Computed values

When UPu6O12 (R-3) is calculated with r²SCAN, with independent particles, the 248 nm k value of the film is 0.59 and the optical constant n of the film at a wavelength of 248 nm is 2.47.

We ran r²SCAN, with independent particles on ScCoSi (Pnma) and found that its 248 nm k value of the film is 2.12 and its optical constant n of the film at a wavelength of 248 nm is 2.21.

We ran r²SCAN+D4, with independent particles on antimony monophosphide (R3m) and found that its 248 nm k value of the film is 2.44 and its optical constant n of the film at a wavelength of 248 nm is 1.36.

We ran r²SCAN, with independent particles on AgAu4In (C2/m) and found that its 248 nm k value of the film is 1.54 and its optical constant n of the film at a wavelength of 248 nm is 1.44.